Simulation summary

Task: estimate the GGA-PBEsol result for AlRh6Mo [P4/mmm].
Answer: calculated band gap Eg 0.00 eV